Simulation summary

1. amorphous HfO2 with 6.7 OH per nm², reaction [CH3O3S]* + HfCl4 → Cl* + [CH3O3S]HfCl3* at a full inhibitor layer of methanesulfonic acid (bound by MeSO3H + OH* → CH3SO3* + H2O; 4.2 per nm²), less one molecule per cell,, 1.19 nm² cell, gas at 10 Pa: transition-state theory on rev-vdW-DF2//r2SCAN+rVV10 (remark: not checked against measurements; one patch of a glass that a learned potential made; other bonds change too; the product can fall back, so it assumes a further step that takes 1 s; the reference layer relaxed to a lower form; with estimated vibrations) log10 of the site-normalized net reaction rate in s⁻¹ at 150 °C, with competing channels neglected -8.1, log10 of the site-normalized net reaction rate in s⁻¹ at 250 °C, with competing channels neglected -9.1, log10 of the site-normalized net reaction rate in s⁻¹ at 350 °C, with competing channels neglected -9.8
2. Ag at the fcc Rh Σ5 (210)[001] symmetric tilt GB, one solute atom per 0.81 nm²: RPBE (remark: only its sign in r2SCAN was checked against measurements) Rice-Wang change in work of separation per solute atom, solute at its most stable site on either fracture surface (negative if embrittling) -0.89 eV
3. surface reaction Al(CH3)3(ads) + TaF5(ads) → Al(CH3)3F(ads) + TaF4(ads) on Al-terminated Al3Ta(110): optB88-vdW//rev-vdW-DF2 (remark: the same calculation in rev-vdW-DF2 missed its lab check; further bonds break past the saddle) Ea relative to separately adsorbed reactants 1.78 eV
4. gaseous AlF(NH2), name: amidofluoroaluminium: binary-encounter-Bethe (BEB) theory on Hartree-Fock orbitals with an ωB97M-V threshold (remark: not checked against measurements) total electron-impact ionization cross section at 70 eV 6.15 Å², total electron-impact ionization cross section at 100 eV 6.07 Å², total electron-impact ionization cross section at 200 eV 4.95 Å², total electron-impact ionization cross section at 500 eV 3.00 Å², total electron-impact ionization cross section at 1000 eV 1.84 Å²
5. gas-phase reaction BiH2(iPr) → BiH3 + propene: transition-state theory on ωB97M(2)//ωB97M-V (remark: not checked against measurements) log10 k_uni (s⁻¹) in the high-pressure limit at 200 °C -11.5, log10 k_uni (s⁻¹) in the high-pressure limit at 300 °C -7.1, log10 k_uni (s⁻¹) in the high-pressure limit at 400 °C -4.0
6. amorphous In-Ga-Zn oxide (In:Ga:Zn = 3:1:1), O atom (of a hydroxyl; neighbours Zn at 2.11 Å (which has 4 O), In at 2.26 Å (6 O), In at 2.28 Å (5 O); H at 0.977 Å; 0.98 Å from the defect) at interstitial H (charge +1; as a hydroxyl; nearest metals In at 2.6 Å, In at 2.7 Å, Zn at 2.9 Å, In at 2.9 Å and In at 3.1 Å), 1 eV broadening, energy scale calibrated to ZnO's measured peak: LAK with a full core hole on r2SCAN geometries (remark: not checked against measurements; a learned potential made the glass) O K-edge XAS peak cross-section (1st of 4 peaks) 1.28 Mb, σ_abs at O K-edge peak 2 of 4 1.08 Mb, σ_abs at the 3rd of 4 O K-edge peaks 0.51 Mb, O K-edge absorption cross section at the 4th of 4 peaks 0.44 Mb
7. Mo(110)-(2×1) with 0.5 ML of O in threefold hollow sites, S atom (bonded to H and C, and to 2 Mo of the surface) of intact adsorbed HexSH, coverage 0.89 per nm²: RPBE ΔSCF on r2SCAN+rVV10 geometries (remark: its lab check passed, but had no case like this; at best metastable, as a reacted form is lower) Fermi-referenced S 2p3/2 XPS binding energy calibrated to a single measured peak 163.89 eV
8. hexagonal La2O3 in P-3m1, vacancy-mediated hafnium diffusion on the lanthanum sublattice, path: the lowest for long-range travel within one plane, charge -2: HSE (remark: not checked against measurements) migration barrier 1.83 eV
9. Si-doped o-HfO2 (Pca2₁) at 12.5% of the cation sites, with the dopants layered in successive adjacent cation planes perpendicular to a, stress-free, Hf28Si4O64 cell: r2SCAN+rVV10 (remark: not checked against measurements) orientationally averaged ε∞ 4.60
10. polar orthorhombic HfO2 (space group 29) with cation-site Ca at 3.12% and compensating O vacancies on 1.56% of the O sublattice, (001) film at -3% biaxial strain, one quasi-random Hf31CaO63 cell: r2SCAN+rVV10 mass per unit volume 10.685 g cm⁻³, effective polar phonon frequency ω_eff 333 cm-1
11. gaseous MnI3, name: manganese triiodide: ωB97M-V//ωB97X-D3(BJ) (remark: spin-contaminated) energy of the relaxed anion relative to the anion at the neutral geometry -1.19 eV
12. GeH2(OH)-SnH3 + CH3C(O)OOH reaction in water (Ge-Sn bond oxidation, cluster model of GeSn), 3 further explicit waters, etchant at 1 mol/L, one-step oxidation: r2SCAN-D4/SMD//B3LYP-D4 (remark: this method missed its lab check; the change with temperature is unreliable; B3LYP-D4 and ωB97M-V disagree, so the saddle may be misplaced) log10 of the pseudo-first-order Eyring rate constant per bond in s⁻¹ at 80 °C and 1 mol/L etchant 1.9
13. Al3Sc in Pm-3m, Si on Sc's site at the superlattice intrinsic stacking fault on (111), with a shift of 1/3[-1-12]: PBEsol on r2SCAN geometries (remark: not checked against measurements) segregation energy at the site closest to the fault plane (negative = bound) -0.389 eV
14. alpha-quartz SiO2, substitutional boron impurity at the silicon site, in its lowest form at each charge: HSE (remark: the supercell may bias an open shell's anisotropy; not checked against measurements) P_min (q = 0), lowest principal value of the elastic dipole tensor Pij (P > 0 for expansion) -3.7 eV, median of the three elastic dipole tensor eigenvalues for the defect with charge 0 (positive when the crystal tends to expand) -2.6 eV, largest eigenvalue of the defect force-dipole tensor at charge 0 (positive when the defect expands the lattice) 2.7 eV
15. Ge–H oxidation reaction between the germanium model cluster GeH(GeH3)2-H and HOCl in water, 3 further explicit waters, etchant at 1 mol/L, one-step oxidation: PBE0-D3(BJ)/SMD//B3LYP-D4 (remark: this method missed its lab check) G(reactant complex) − G(separated reactants) at 25 °C 26.6 kJ/mol, Gibbs energy of the transition state relative to the separated reactants (Ge-O forms, H-O forms, Ge-H breaks and O-Cl breaks, 25 °C) 93.3 kJ/mol, G(product complex) − G(separated reactants) at 25 °C -300.6 kJ/mol
16. Ge dangling bond with mixed back-bonding (two O, one Ge) near GeO2-covered Ge(001), model 2, 1.1 Å into the amorphous GeO2 from interface 1, total charge +1, reaction: Ge-H + H on an anion → bare Ge + H2: HISS (remark: one path at one site in one model; the bonds that change differ from those named; not checked against measurements) relative energy of the initial configuration (zero: isolated neutral dangling bond + gaseous H2 + hole at the top of the Ge valence band) -1.80 eV, ΔETS relative to a lone neutral dangling bond, H2 gas and a hole at Ev of Ge -0.11 eV, final-state energy relative to the isolated neutral dangling bond, gas-phase H2 and a hole at the Ge VBM -0.77 eV
17. excess Mg atom in non-crystalline MgAl2O4, charge 0, mean over cells' lowest sites: DD-PBE0 on r2SCAN geometries (remark: not checked against measurements; a learned potential made the glass) solution energy with a gas-phase Mg atom as reference -0.32 eV
18. an isolated pair of neutral Cd and Pt atoms, lowest electronic state found, head-on collision, by centre-of-mass energy: scalar-relativistic r2SCAN (remark: not checked against measurements) apsis of the collision at 300 eV 0.995 Å, apsis of the collision at 1000 eV 0.748 Å, apsis of the collision at 3000 eV 0.551 Å
19. CH2 on Al-terminated θ-CuAl2(001): rev-vdW-DF2 minimum adsorbate–surface C–Al distance 1.99 Å, d(C–H) in the adsorbate 1.10 Å
20. aqueous cleavage of the Si-H bond of Si(BH3⁻)(SiH3)(OH)-H (a cluster model of silicon with boron) by F⁻, 3 further explicit waters, etchant at 1 mol/L, associative path: r2SCAN-D4/SMD//B3LYP-D4 (remark: this method missed its lab check; continuum solvation is poor at so high a charge) G(reactant complex) − G(separated reactants) at 25 °C 19.7 kJ/mol, ΔG‡(TS1) vs. separated reactants (Si–F formation, 25 °C) 103.3 kJ/mol, ΔG(separated reactants → intermediate adduct) at 25 °C 87.7 kJ/mol, Gibbs energy ΔG of the second TS (silicon–hydrogen bond cleavage and 2 hydrogen transfers) relative to the separate reactants at 25 °C 93.8 kJ/mol, G(product complex) − G(separated reactants) at 25 °C -36.5 kJ/mol
21. a-Al2O3 (7.2 OH/nm²), reaction [C2H3O2]* + Mo(CO)6 → [C2H3O2]Mo(CO)5* + CO at a full inhibitor layer of acetic acid (bound by AcOH + OH* → C2H3O2* + H2O; 5.4 per nm²), less one molecule per cell,, 1.11 nm² cell: rev-vdW-DF2//r2SCAN+rVV10 (remark: not checked against measurements; one patch of a glass that a learned potential made; the reference layer relaxed to a lower form; the slab has a lower form) ΔE‡ relative to the separated reactants 0.70 eV, barrier height measured from the adsorbed state 1.26 eV, ΔEr for forming the adsorbed products from the non-interacting reactants 0.28 eV, E(separated products) − E(separated reactants) 0.21 eV
22. O-precovered Ru(0001) (0.25 ML, hcp sites, 2×2), O atom (bonded to S, and to Ru of the surface) of intact adsorbed MeSO3H, coverage 0.99 per nm²: r2SCAN ΔSCF on r2SCAN+rVV10 geometries (remark: its lab check passed, but had no case like this; at best metastable, as a reacted form is lower) Fermi-referenced O 1s XPS binding energy calibrated to a single measured peak 532.02 eV
23. amorphous In-Ga mixed oxide with a molar In-to-Ga ratio of 1:1, O atom (bonded to 1 In and 2 Ga; 3.98 Å from the defect) at interstitial H (charge +1; as a hydroxyl; nearest metals Ga at 2.4 Å, In at 2.6 Å, In at 2.6 Å, In at 2.9 Å and In at 3.2 Å): LAK on r2SCAN geometries (remark: such values missed their lab check; a learned potential made the glass) electric quadrupole coupling constant C_Q of the O-17 nucleus 5.52 MHz
24. gas-phase dissociation In(allyl)2 → In(allyl) + allyl: PBE0-D3(BJ)//ωB97X-D3(BJ) (remark: not checked against measurements; a structure keeps a stray imaginary mode) dissociation energy at 0 K 0.30 eV
25. gas-phase dissociative ionization e⁻ + SiCl2(OiPr) → SiCl(OiPr) + Cl⁺ + 2 e⁻: B2GP-PLYP-D3(BJ)//ωB97X-D3(BJ) (remark: not checked against measurements) thermodynamic energy threshold E_thr at 0 K 15.58 eV
26. N dopant at the O site of amorphous In-Zn-O with cation ratio In:Zn = 1:2, at an O site originally bonded to Zn at 1.86 Å, Zn at 1.90 Å, Zn at 1.90 Å: HSE (remark: a learned potential made the glass; not checked against measurements, and a related check on crystals missed; a single hole may be bound too weakly; one site in one model) (+1/0) defect level below the bottom of the conduction band 0.49 eV, (0/−1) defect level below the bottom of the conduction band 0.33 eV, (+1/0) defect level above the top of the valence band 1.75 eV, (0/−1) defect level above the top of the valence band 1.91 eV
27. an As dangling bond (backed by two Ga and one In) with added H near the interface of Al2O3 on In0.5Ga0.5As(110), 0.6 Å into the In0.5Ga0.5As from interface 1, the upper (110) face of In0.5Ga0.5As against Al2O3: HSE (remark: one site in one model; one charge is only metastable; a lower structure may be missing; this method missed its lab check) Fermi level position above the In0.5Ga0.5As VBM where the stable charge state changes between +1 and 0 -0.23 eV
28. a single Ru adatom on Os(0001): r2SCAN+rVV10 (remark: functionals disagree on its spin) adatom–Os bond length (shortest) at the most stable site 2.42 Å, vertical distance above the outermost atom of the clean surface, at the minimum-energy site 1.78 Å, net Bader charge at the lowest-energy adsorption site 0.01 e, abs(μ_spin) on the adatom (Hirshfeld, lowest site) 1.13 μ_B, E(hcp) − E(fcc) -0.420 eV
29. polar Pca2₁ phase of Hf0.5Zr0.5O2 with 6.25 cat.% Ge, (111) film at 0% biaxial strain, one quasi-random Hf15Zr15Ge2O64 cell, uniform polarization reversal with oxygen crossing the cation planes, through Pbcm: HSE06 on r2SCAN+rVV10 geometries (remark: not checked against measurements) polarization switching barrier 200.2 meV per formula unit
30. zinc-blende ZnSe in F-43m, interstitial Mo: HSE (remark: a lower state may be missing; less sure for a partly filled d or f shell; the host's gap may be too narrow; this method missed its lab check) (+3/+2) defect level above the top of the valence band 0.57 eV, (+3/+2) defect level below the bottom of the conduction band 1.85 eV, (+2/+1) defect level above the top of the valence band 1.36 eV, (+2/+1) defect level below the bottom of the conduction band 1.06 eV, (+1/0) defect level above the top of the valence band 2.17 eV, (+1/0) defect level below the bottom of the conduction band 0.25 eV
31. indium atom replacing tungsten in a free-standing 2H-WS2 monolayer: dielectric-dependent range-separated hybrid r2SCAN (remark: such values missed their lab check) (+1/0) defect level above the top of the valence band 0.48 eV, (+1/0) defect level below the bottom of the conduction band 2.45 eV, charge-state transition energy E(+1/0) on the absolute vacuum scale -5.95 eV, (0/−1) defect level above the top of the valence band 1.64 eV, (0/−1) defect level below the bottom of the conduction band 1.29 eV, charge-state transition energy E(0/-1) on the absolute vacuum scale -4.80 eV
32. Ta2N in P-3m1: PBEsol + Boltzmann transport with electron-phonon scattering (remark: the same calculation in r2SCAN missed its lab check) ρa(295 K), phonon-limited 17.0 μΩ·cm, phonon-limited electrical resistivity along c at 295 K 10.7 μΩ·cm, resistivity due to phonon scattering at T = 295 K (1/σ_avg, with σ averaged over directions) 14.2 μΩ·cm, EMFP at 295 K (ρλ product / phonon-limited resistivity) 7.05 nm